| Compound | Symmetry | Method | Result |
|---|---|---|---|
| NiBa₂As₂ | C2/m | r2SCAN+rVV10 | ε″ (interband, 0.5 eV) 17; ε″ (interband, 0.75 eV) 6.4; ε″ (interband, 1 eV) 4.8; ε″ (interband, 1.25 eV) 12; ε″ (interband, 1.5 eV) 14; ε″ (interband, 2 eV) 11 |
| LiAcPu2N4 | Cmcm | r²SCAN | magnetization M 1.00 μB per atom |